{"compound": "amorphous InGaZnO4 of low density (5.24 g/cm³)", "system": "O atom (neighbours Ga at 1.84 Å (which has 4 O), Ga at 1.89 Å (4 O), Zn at 2.01 Å (5 O); 2.53 Å from the defect) at an O vacancy holding one H (charge -1; as H on metal; the missing O was bonded to 2 In and 1 Ga; nearest metals In at 1.6 Å, In at 2.0 Å, In at 2.9 Å, In at 3.5 Å and Ga at 3.5 Å)", "method": "LAK ΔSCF on r2SCAN geometries", "remark": "not checked against measurements; a learned potential made the glass; metals trap two of the electrons, and in HSE06 such forms are almost never as stable as charge +1; without the cell's charged background, about 0.2 eV higher per unit of positive charge", "O 1s BE shift vs. mean O BE of the defect-free film [eV]": 0.21}
{"compound": "bare Mo(110) vs. AlN(0001), surface Al atoms ¾ NH2-capped and ¼ NH3-capped", "system": "initial uptake of MoO2Cl2 after the inhibitor bis(dimethylamino)dimethylsilane (100 Pa; a full layer wherever it stays), gas-phase precursor at a pressure of 10 Pa", "method": "transition-state theory on rev-vdW-DF2//r2SCAN+rVV10 (no better than guessing on published processes)", "remark": "this method missed its lab check on sticking probabilities; first steps on ideal surfaces, not a film's selectivity; the limits are for a further step that takes 1 s or no time; this approach missed its lab check on selectivity; uptake on AlN is rough; uptake on Mo(110) is rough", "lower limit of log10 r_uptake(Mo(110)) − log10 r_uptake(AlN) at 250 °C": 3.9, "lower limit of log10 r_uptake(Mo(110)) − log10 r_uptake(AlN) at 400 °C": 4.3, "lower limit of log10 r_uptake(Mo(110)) − log10 r_uptake(AlN) at 550 °C": 4.3, "upper bound of log_10(r_Mo(110)/r_AlN), r = uptake rate, at 250 °C": 7.1, "upper bound of log_10(r_Mo(110)/r_AlN), r = uptake rate, at 400 °C": 6.8, "upper bound of log_10(r_Mo(110)/r_AlN), r = uptake rate, at 550 °C": 6.3}
{"compound": "monoclinic HfO2", "space_group": "P21/c", "system": "vacancy of Hf, net spin 1 μB at charge +1 and 0 μB at charge 0", "method": "DFT (r2SCAN)", "remark": "the same atoms are lower as another defect; the host also self-traps holes; such energies were too low in their lab check", "vertical absorption energy for exciting a valence band electron to the defect at charge +1 [eV]": 1.31}
{"compound": "a-InZnO (In:Zn = 1:2)", "system": "In atom (bonded to 5 O; 3.27 Å from the defect) at an O vacancy (charge +2; the missing O was bonded to 3 In and 1 Zn; nearest metals In at 2.3 Å, Zn at 2.5 Å, In at 2.7 Å, In at 3.2 Å and In at 3.3 Å)", "method": "LAK on r2SCAN geometries", "remark": "such values missed their lab check, which had only other elements; a learned potential made the glass", "nuclear quadrupole interaction constant C_Q(¹¹⁵In) [MHz]": 225}
{"compound": "dissociation of adsorbed SiIOH into SiOH* and I* on Si-terminated t-WSi2(112) (tetragonal)", "method": "harmonic transition-state theory on RPBE//rev-vdW-DF2", "remark": "a lower minimum than the products' lies just after the saddle", "base-10 logarithm of the per-site reverse rate constant in s⁻¹ at 300 °C and unit coverages": 8.5}
{"compound": "gas-phase reaction GaCl2(Me-amd) → GaCl(Me-amd) + Cl", "system": "Me-amd: N,N'-dimethylacetamidinato", "method": "a collision-limit estimate on ωB97M-V//PBE0-D3(BJ)", "remark": "not checked against measurements", "log10(k∞,max/s⁻¹) at 200 °C": -31.6, "log10(k∞,max/s⁻¹) at 300 °C": -23.1, "log10(k∞,max/s⁻¹) at 400 °C": -17.1}
{"compound": "gaseous ReBr4", "system": "name: rhenium tetrabromide", "method": "CCSD(T)//ωB97X-D3(BJ)", "remark": "not checked against measurements", "VIE [eV]": 8.23, "adiabatic IP [eV]": 7.86, "electron affinity at the fixed neutral geometry [eV]": 2.77, "adiabatic electron affinity [eV]": 3.61, "anion VDE [eV]": 4.36}
{"compound": "hexagonal Ba3Al5", "space_group": "P63/mmc", "system": "r2SCAN-relaxed structure", "method": "LAK + Boltzmann transport with a constant mean free path", "remark": "not checked against measurements", "transverse orbital magnetoresistance ratio averaged over three axes for field times mean free path of 100 T nm [%]": 2.8, "transverse orbital magnetoresistance ratio averaged over three axes for field times mean free path of 1000 T nm [%]": 45, "ordinary (orbital) longitudinal magnetoresistance averaged over three axes at a field–mean-free-path product of 100 T nm [%]": 1.4, "ordinary (orbital) longitudinal magnetoresistance averaged over three axes at a field–mean-free-path product of 1000 T nm [%]": 17}